Crystal & Symmetry & Method & Result \\
\hline
Cs$_{2}$PbHf$_{2}$O$_{6}$ & I4/mmm & DFT (PBEsol) & volume 18.1 Å³ per atom \\
CoAuO$_{2}$ & P6$_{3}$/mmc & r2SCAN+U & net magnetic moment 0.00 μB per atom \\